{"compound": "CsAsIF3", "space_group": "#12", "method": "r²SCAN", "average electron effective mass [mₑ]": 1.10}
{"compound": "BaCr2Nb2O11", "space_group": "C2", "method": "r²SCAN+U", "average electron effective mass [mₑ]": 9.80}